Computed values

Q: What does Boltzmann equation in the hybrid HSE06 give for CdMgSe₂ (Pmn2₁) (temperature: 300)?
A: The mean lattice thermal conductivity at 300 K by the Boltzmann equation in HSE06 is 6.27 W/(m K), the lattice thermal conductivity in its worst direction at 300 K by the Boltzmann equation in HSE06 is 5.19 W/(m K), the ratio of the best direction's lattice thermal conductivity to the worst's at 300 K by the Boltzmann equation in HSE06 is 1.37, the mean width of the phonons, as a share of their frequency, at 300 K by the Boltzmann equation in HSE06 is 1.20 % and the share of the lattice thermal conductivity that is tunnelling between modes at 300 K by the Boltzmann equation in HSE06 is 1.00 %.

Task: estimate the Boltzmann equation in the hybrid HSE06 result for Ta₃NaO₈ (Ibam) (temperature: 300).
Answer: mean lattice thermal conductivity at 300 K by the Boltzmann equation in HSE06 3.21 W/(m K), lattice thermal conductivity in its worst direction at 300 K by the Boltzmann equation in HSE06 2.69 W/(m K), ratio of the best direction's lattice thermal conductivity to the worst's at 300 K by the Boltzmann equation in HSE06 1.48, mean width of the phonons, as a share of their frequency, at 300 K by the Boltzmann equation in HSE06 3.65 % and share of the lattice thermal conductivity that is tunnelling between modes at 300 K by the Boltzmann equation in HSE06 23.39 %

Task: estimate the Boltzmann equation in the hybrid HSE06+D3 result for ZrSnO3 (R-3) (temperature: 300).
Answer: mean lattice thermal conductivity at 300 K by the Boltzmann equation in HSE06 10.81 W/(m K), mean width of the phonons, as a share of their frequency, at 300 K by the Boltzmann equation in HSE06 2.13 % and share of the lattice thermal conductivity that is tunnelling between modes at 300 K by the Boltzmann equation in HSE06 1.94 %

Q: What does Boltzmann equation in the hybrid HSE06 give for Ca₃SrO₄ (C2/m) (temperature: 300)?
A: The mean lattice thermal conductivity at 300 K by the Boltzmann equation in HSE06 is 7.40 W/(m K), the lattice thermal conductivity in its worst direction at 300 K by the Boltzmann equation in HSE06 is 6.25 W/(m K), the ratio of the best direction's lattice thermal conductivity to the worst's at 300 K by the Boltzmann equation in HSE06 is 1.41, the mean width of the phonons, as a share of their frequency, at 300 K by the Boltzmann equation in HSE06 is 2.12 % and the share of the lattice thermal conductivity that is tunnelling between modes at 300 K by the Boltzmann equation in HSE06 is 4.66 %.